{"compound": "CsAuH3", "space_group": "No. 139", "system": "Sr substituting for Cs (Sr_Cs), substituted fraction x = 1/6", "method": "DFT-r2SCAN", "lattice parameter a [angstrom]": 6.240, "c-axis length [angstrom]": 8.904, "average nearest-neighbor distance at the 12-coordinate dopant site [angstrom]": 2.977, "relative change in mean atomic volume [%]": -7.280}
{"compound": "SrSnTeO6", "space_group": "No. 149", "method": "r2SCAN0", "calculated maximum gap around the Fermi energy [eV]": 6.008, "calculated energy gap between occupied and unoccupied states [eV]": 6.008}
{"compound": "tantala", "space_group": "No. 65", "system": "Mg substituting for Ta (Mg_Ta), substituted fraction x = 1/8", "method": "DFT-HSE06", "calculated energy gap between occupied and unoccupied states [eV]": 0.207, "total magnetic moment per cell [Bohr magnetons]": 3, "highest spin moment of any atom [Bohr magnetons]": 0.900}
{"compound": "CsRbK2Cl4", "space_group": "No. 10", "system": "neutral missing Rb atom (V_Rb), 32-atom host supercell", "method": "DFT-PBEsol", "total magnetic moment per cell [Bohr magnetons]": 0.985, "highest spin moment of any atom [Bohr magnetons]": 0.108}
{"compound": "Cu17In2", "space_group": "No. 166", "system": "Li substituting for Cu (Li_Cu) (14-fold site), substituted fraction x = 1/34", "method": "DFT-HSE06", "average DOS within approximately ±0.4 eV of the Fermi level [states/eV per atom]": 0.258}
{"compound": "zirconium(IV) sulfide", "space_group": "No. 166", "system": "sheet, 3-layer stack", "method": "vdW-DF3-opt1", "electron affinity [eV]": 5.69}
{"compound": "Pt4Ag", "space_group": "R-3m", "system": "(10-11) surface, 9.5 Å film", "method": "optPBE-vdW", "calculated band gap [eV]": 0.00}
{"compound": "(110) Pb3SnSe3Te surface", "space_group": "No. 99", "system": "15.7 Å thick layer", "method": "HISS", "electron affinity [eV]": 3.79}
{"compound": "Ti6Rh7Al16", "space_group": "No. 225", "system": "Nb substituting for Ti (Nb_Ti), substituted fraction x = 1/6", "method": "rSCAN", "remark": "doubtful: it includes the strain energy of another functional's geometry", "ΔE_sub [eV]": -0.05}
{"compound": "ScCu4P2", "space_group": "R-3m", "system": "(11-20) surface, 7.8 Å film", "method": "DFT (LDA)", "average DOS within approximately ±0.2 eV of the Fermi level [states/eV per atom]": 0.232}
{"compound": "H8N2ClF", "space_group": "F-43m", "method": "RPA@r2SCAN", "remark": "doubtful: the cell and its end members may not have kept one structure", "mixing enthalpy with respect to P-43m H4NF and P-43m H4NCl [meV/atom]": 41.92}
{"compound": "Ru2AlSi", "space_group": "P4/mmm", "system": "Pt substituting for Ru, 1 in 16", "method": "rMS-RPBEl", "remark": "doubtful: it includes the strain energy of another functional's geometry", "ΔE_sub [eV]": -0.72}